Calculated properties

| formula | symmetry | system | theory | remark | A_iso(⁸⁹Y) [MHz] | A_dip(⁸⁹Y) (A∥ = A_iso + 2A_dip) [MHz] |
|---|---|---|---|---|---|---|
| cubic Y2O3 | Ia-3 | interstitial H next to interstitial H, charge -1, spin 1/2, about C3 symmetry, nucleus: Y with 6 O at 2.26 to 2.32 Å and 1 H at 2.46 Å, 2.46 Å from the atom with the most spin, mean of 3 alike | r²SCAN on HSE06 geometries | this charge is never the stable one; the isotropic part lacks core polarization | 7.75 | -0.14 |